DFT results

formula; theory; remark; Schottky barrier Φ_n [eV]; Schottky barrier Φ_p [eV]
P-31m Ta2N(0001) on P-3m1 Rb2PtC2(11-20); r2SCAN+rVV10 with HSE06 band edges; this method failed a lab check: a barrier's change between two metals on one substrate; 0.633; 0.855
C49-TiSi2/InAlAs2 (110) stack; r2SCAN with HSE06 band edges; "this method failed a lab check: a barrier's change between two contacts on one III–V crystal; this method failed a lab check: a barrier's change between two nitrides or other such compounds on Si or Ge"; 0.681; 0.679